Simulation summary

1. B2 YAu: DFT-r2SCAN temperature coefficient of resistance (TCR) at room temperature 0.34 % per K, electrical resistivity at 77 K 6.5 uOhm cm, ρ_wire (8 nm, 300 K, best of three axes) 37 uOhm cm, current-weighted average electron MFP ⟨ℓ⟩ at room temperature 4.7 nm, Drude relaxation time at room temperature 5.8 fs, electronic thermal conductivity from the Wiedemann–Franz law at room temperature 27 W/mK
2. NbV₂C (niobium vanadium carbide) [Cmcm]: DFT-r2SCAN temperature coefficient of resistance (TCR) at room temperature 0.43 % per K, electrical resistivity at 77 K 1.1 uOhm cm, ρ_wire (8 nm, 300 K, best of three axes) 31 uOhm cm, current-weighted average electron MFP ⟨ℓ⟩ at room temperature 8.8 nm, Drude relaxation time at room temperature 19 fs, electronic thermal conductivity from the Wiedemann–Franz law at room temperature 45 W/mK
3. SrRuB (strontium ruthenium boride) [P4/nmm]: DFT-r2SCAN temperature coefficient of resistance (TCR) at room temperature 0.40 % per K, electrical resistivity at 77 K 2.6 uOhm cm, ρ_wire (8 nm, 300 K, best of three axes) 24 uOhm cm, current-weighted average electron MFP ⟨ℓ⟩ at room temperature 11 nm, Drude relaxation time at room temperature 21 fs, electronic thermal conductivity from the Wiedemann–Franz law at room temperature 38 W/mK
4. intermetallic SrNiIn₄ [Cmcm]: DFT-r2SCAN temperature coefficient of resistance (TCR) at room temperature 0.34 % per K, electrical resistivity at 77 K 3.5 uOhm cm, ρ_wire (8 nm, 300 K, best of three axes) 24 uOhm cm, current-weighted average electron MFP ⟨ℓ⟩ at room temperature 10 nm, Drude relaxation time at room temperature 12 fs, electronic thermal conductivity from the Wiedemann–Franz law at room temperature 43 W/mK
5. intermetallic Ti₃Mn₂Pt [P4/mmm]: PBEsol + spin-orbit coupling temperature coefficient of resistance (TCR) at room temperature 0.38 % per K, electrical resistivity at 77 K 3.0 uOhm cm, ρ_wire (8 nm, 300 K, best of three axes) 36 uOhm cm, current-weighted average electron MFP ⟨ℓ⟩ at room temperature 11 nm, Drude relaxation time at room temperature 21 fs, electronic thermal conductivity from the Wiedemann–Franz law at room temperature 32 W/mK
6. intermetallic Sr₂Mg₃Pd₂ [C2/m]: DFT-r2SCAN temperature coefficient of resistance (TCR) at room temperature 0.35 % per K, electrical resistivity at 77 K 3.1 uOhm cm, ρ_wire (8 nm, 300 K, best of three axes) 31 uOhm cm, current-weighted average electron MFP ⟨ℓ⟩ at room temperature 11 nm, Drude relaxation time at room temperature 16 fs, electronic thermal conductivity from the Wiedemann–Franz law at room temperature 43 W/mK
7. intermetallic Zr₂Ga [I4/mcm]: DFT-r2SCAN temperature coefficient of resistance (TCR) at room temperature 0.36 % per K, electrical resistivity at 77 K 6.4 uOhm cm, ρ_wire (8 nm, 300 K, best of three axes) 33 uOhm cm, current-weighted average electron MFP ⟨ℓ⟩ at room temperature 3.4 nm, Drude relaxation time at room temperature 7.5 fs, electronic thermal conductivity from the Wiedemann–Franz law at room temperature 19 W/mK
8. Zr6Bi2P [P-62m]: DFT-r2SCAN temperature coefficient of resistance (TCR) at room temperature 0.36 % per K, electrical resistivity at 77 K 23 uOhm cm, ρ_wire (8 nm, 300 K, best of three axes) 110 uOhm cm, current-weighted average electron MFP ⟨ℓ⟩ at room temperature 2.1 nm, Drude relaxation time at room temperature 6.7 fs, electronic thermal conductivity from the Wiedemann–Franz law at room temperature 5.3 W/mK
9. cubic Laves phase YRh₂: DFT-r2SCAN temperature coefficient of resistance (TCR) at room temperature 0.36 % per K, electrical resistivity at 77 K 4.2 uOhm cm, ρ_wire (8 nm, 300 K, best of three axes) 45 uOhm cm, current-weighted average electron MFP ⟨ℓ⟩ at room temperature 6.7 nm, Drude relaxation time at room temperature 14 fs, electronic thermal conductivity from the Wiedemann–Franz law at room temperature 30 W/mK
10. Zr₆PtSb₂ (zirconium platinum antimonide) [P6̄2m]: DFT-r2SCAN temperature coefficient of resistance (TCR) at room temperature 0.36 % per K, electrical resistivity at 77 K 8.1 uOhm cm, ρ_wire (8 nm, 300 K, best of three axes) 26 uOhm cm, current-weighted average electron MFP ⟨ℓ⟩ at room temperature 4.3 nm, Drude relaxation time at room temperature 9.8 fs, electronic thermal conductivity from the Wiedemann–Franz law at room temperature 15 W/mK
11. Ti₂CdC MAX phase: DFT-r2SCAN temperature coefficient of resistance (TCR) at room temperature 0.40 % per K, electrical resistivity at 77 K 2.1 uOhm cm, ρ_wire (8 nm, 300 K, best of three axes) 20 uOhm cm, current-weighted average electron MFP ⟨ℓ⟩ at room temperature 9.5 nm, Drude relaxation time at room temperature 17 fs, electronic thermal conductivity from the Wiedemann–Franz law at room temperature 45 W/mK
12. LuNiGe₂ (lutetium nickel germanide) [Cmcm]: DFT-r2SCAN temperature coefficient of resistance (TCR) at room temperature 0.35 % per K, electrical resistivity at 77 K 5.0 uOhm cm, ρ_wire (8 nm, 300 K, best of three axes) 36 uOhm cm, current-weighted average electron MFP ⟨ℓ⟩ at room temperature 6.1 nm, Drude relaxation time at room temperature 8.3 fs, electronic thermal conductivity from the Wiedemann–Franz law at room temperature 28 W/mK
13. Ti₅Ge₄ (titanium germanide) [Pnma]: DFT-PBEsol temperature coefficient of resistance (TCR) at room temperature 0.38 % per K, electrical resistivity at 77 K 12 uOhm cm, ρ_wire (8 nm, 300 K, best of three axes) 120 uOhm cm, current-weighted average electron MFP ⟨ℓ⟩ at room temperature 3.8 nm, Drude relaxation time at room temperature 18 fs, electronic thermal conductivity from the Wiedemann–Franz law at room temperature 6.9 W/mK
14. Nb₅Ge (niobium germanide) [Cmmm]: DFT-r2SCAN temperature coefficient of resistance (TCR) at room temperature 0.36 % per K, electrical resistivity at 77 K 7.1 uOhm cm, ρ_wire (8 nm, 300 K, best of three axes) 44 uOhm cm, current-weighted average electron MFP ⟨ℓ⟩ at room temperature 3.3 nm, Drude relaxation time at room temperature 7.5 fs, electronic thermal conductivity from the Wiedemann–Franz law at room temperature 16 W/mK
15. Nb₂SnC MAX phase: PBEsol + spin-orbit coupling temperature coefficient of resistance (TCR) at room temperature 0.40 % per K, electrical resistivity at 77 K 1.9 uOhm cm, ρ_wire (8 nm, 300 K, best of three axes) 21 uOhm cm, current-weighted average electron MFP ⟨ℓ⟩ at room temperature 7.6 nm, Drude relaxation time at room temperature 11 fs, electronic thermal conductivity from the Wiedemann–Franz law at room temperature 49 W/mK
16. W3Mo [P2/m]: DFT-r2SCAN temperature coefficient of resistance (TCR) at room temperature 0.37 % per K, electrical resistivity at 77 K 0.66 uOhm cm, ρ_wire (8 nm, 300 K, best of three axes) 11 uOhm cm, current-weighted average electron MFP ⟨ℓ⟩ at room temperature 17 nm, Drude relaxation time at room temperature 16 fs, electronic thermal conductivity from the Wiedemann–Franz law at room temperature 140 W/mK
17. intermetallic Er₄YAl₁₅ [R3̄m]: DFT-r2SCAN temperature coefficient of resistance (TCR) at room temperature 0.39 % per K, electrical resistivity at 77 K 2.2 uOhm cm, ρ_wire (8 nm, 300 K, best of three axes) 35 uOhm cm, current-weighted average electron MFP ⟨ℓ⟩ at room temperature 13 nm, Drude relaxation time at room temperature 16 fs, electronic thermal conductivity from the Wiedemann–Franz law at room temperature 40 W/mK
18. Co₂AlSi₂ (cobalt aluminum silicide) [P3̄m1]: DFT-r2SCAN temperature coefficient of resistance (TCR) at room temperature 0.42 % per K, electrical resistivity at 77 K 0.58 uOhm cm, ρ_wire (8 nm, 300 K, best of three axes) 22 uOhm cm, current-weighted average electron MFP ⟨ℓ⟩ at room temperature 18 nm, Drude relaxation time at room temperature 28 fs, electronic thermal conductivity from the Wiedemann–Franz law at room temperature 87 W/mK
19. SrPtGe [P213]: DFT-r2SCAN temperature coefficient of resistance (TCR) at room temperature 0.35 % per K, electrical resistivity at 77 K 5.6 uOhm cm, ρ_wire (8 nm, 300 K, best of three axes) 65 uOhm cm, current-weighted average electron MFP ⟨ℓ⟩ at room temperature 15 nm, Drude relaxation time at room temperature 23 fs, electronic thermal conductivity from the Wiedemann–Franz law at room temperature 25 W/mK
20. CaZnGe [P-6m2]: DFT-r2SCAN temperature coefficient of resistance (TCR) at room temperature 0.35 % per K, electrical resistivity at 77 K 22 uOhm cm, ρ_wire (8 nm, 300 K, best of three axes) 130 uOhm cm, current-weighted average electron MFP ⟨ℓ⟩ at room temperature 6.6 nm, Drude relaxation time at room temperature 8.5 fs, electronic thermal conductivity from the Wiedemann–Franz law at room temperature 6.2 W/mK
21. Sr₂N (strontium nitride) [R3̄m]: DFT-r2SCAN temperature coefficient of resistance (TCR) at room temperature 0.38 % per K, electrical resistivity at 77 K 1.2 uOhm cm, ρ_wire (8 nm, 300 K, best of three axes) 28 uOhm cm, current-weighted average electron MFP ⟨ℓ⟩ at room temperature 45 nm, Drude relaxation time at room temperature 85 fs, electronic thermal conductivity from the Wiedemann–Franz law at room temperature 87 W/mK
22. Li15Pd4 [I-43d]: DFT-r2SCAN temperature coefficient of resistance (TCR) at room temperature 0.39 % per K, electrical resistivity at 77 K 4.0 uOhm cm, ρ_wire (8 nm, 300 K, best of three axes) 60 uOhm cm, current-weighted average electron MFP ⟨ℓ⟩ at room temperature 8.1 nm, Drude relaxation time at room temperature 16 fs, electronic thermal conductivity from the Wiedemann–Franz law at room temperature 24 W/mK
23. Ta4C3 [R3m]: PBEsol + spin-orbit coupling temperature coefficient of resistance (TCR) at room temperature 0.42 % per K, electrical resistivity at 77 K 8.3 uOhm cm, ρ_wire (8 nm, 300 K, best of three axes) 95 uOhm cm, current-weighted average electron MFP ⟨ℓ⟩ at room temperature 6.9 nm, Drude relaxation time at room temperature 20 fs, electronic thermal conductivity from the Wiedemann–Franz law at room temperature 12 W/mK
24. HfCu₂P₂ (hafnium copper phosphide) [P3̄m1]: DFT-r2SCAN temperature coefficient of resistance (TCR) at room temperature 0.38 % per K, electrical resistivity at 77 K 3.5 uOhm cm, ρ_wire (8 nm, 300 K, best of three axes) 52 uOhm cm, current-weighted average electron MFP ⟨ℓ⟩ at room temperature 20 nm, Drude relaxation time at room temperature 30 fs, electronic thermal conductivity from the Wiedemann–Franz law at room temperature 30 W/mK